DFT results

r2SCAN+rVV10 gives a Mn_Fe^0 center in Fe4MnCuO8 in F-43m, #216 (periodic cell with 28 atoms) a density of electronic states g(E) within roughly 0.4 eV on either side of the Fermi level of 0.408 states/eV per atom, a spin polarization near E_F of 46.33 %, a total spin magnetic moment of the cell of 46.76 μ_B and a highest spin moment of any atom of 4.149 μ_B.

BEEF-vdW predicts that a Sc_Hf center in ordered Hf0.25Zr0.75Bi in Pmmn, #59 (substitution level 1/4) has a density of electronic states g(E) within roughly 0.4 eV on either side of the Fermi level of 0.603 states/eV per atom.

rMS-RPBEl gives Lu substituting for Ti in 1T-TiSe2 in P-3m1 (5.56% Lu) a density of electronic states g(E) within roughly 0.4 eV on either side of the Fermi level of 0.242 states/eV per atom.

BEEF-vdW gives a Ge_Ga center (site 2 of 3) in Ga5U3 in Cmmm, #65 (5% Ge substitution) a density of electronic states g(E) within roughly 0.4 eV on either side of the Fermi level of 1.732 states/eV per atom.

r²SCAN predicts that CdMo6S8 in R-3, #148 has a density of electronic states g(E) within roughly 0.4 eV on either side of the Fermi level of 0.541 states/eV per atom.

BEEF-vdW predicts that Cu2Yb in P63/mmc, #194 (remark: doubtful: the average over energy may be far from the value at the Fermi level itself, and can even change the other way) has a density of electronic states g(E) within roughly 0.4 eV on either side of the Fermi level of 0.486 states/eV per atom.

HISS gives a P_Se center in Y6Te3Se2 in C2/m, #12 (substitution level 1/6) a density of electronic states g(E) within roughly 0.4 eV on either side of the Fermi level of 0.449 states/eV per atom.

DFT-LDA gives Ca5Ba4 in I4/mmm, #139 a density of electronic states g(E) within roughly 0.4 eV on either side of the Fermi level of 1.472 states/eV per atom.

optPBE-vdW gives Lu substituting for Y (next to 3 As and 3 Te) in Y8As3Te4Se in R-3m (1 in 16) a density of electronic states g(E) within roughly 0.4 eV on either side of the Fermi level of 0.411 states/eV per atom.

MS2 gives L12 Al3Zr in Pm-3m, #221 a density of electronic states g(E) within roughly 0.4 eV on either side of the Fermi level of 0.421 states/eV per atom.

rev-vdW-DF2 gives Co3Ru4Mo in Cmm2, #35 a density of electronic states g(E) within roughly 0.4 eV on either side of the Fermi level of 1.197 states/eV per atom, a spin polarization near E_F of -1.24 % and a highest spin moment of any atom of 0.626 μ_B.

r²SCAN predicts that ordered Ba0.5Sr1.5Cu in C2/m, #12 has a density of electronic states g(E) within roughly 0.4 eV on either side of the Fermi level of 0.855 states/eV per atom.

AM05 predicts that Sc5SiS4 in I4/m, #87 has a density of electronic states g(E) within roughly 0.4 eV on either side of the Fermi level of 0.429 states/eV per atom.

HSEsol predicts that a Li_Fe center (site 2 of 2) in hexagonal FeBaO3 (substitution level 1/6) has a density of electronic states g(E) within roughly 0.4 eV on either side of the Fermi level of 0.004 states/eV per atom, a total spin magnetic moment of the cell of 17 μ_B and a highest spin moment of any atom of 3.922 μ_B.

r²SCAN gives Zr substituting for Nb in Nb2Cu3Al in P63/mmc (1 in 12) a density of electronic states g(E) within roughly 0.4 eV on either side of the Fermi level of 0.743 states/eV per atom, a spin polarization near E_F of -38.55 %, a total spin magnetic moment of the cell of 11.17 μ_B and a highest spin moment of any atom of 0.832 μ_B.

rVV10 predicts that TaSiTe in P4/nmm, #129 has a density of electronic states g(E) within roughly 0.4 eV on either side of the Fermi level of 0.443 states/eV per atom.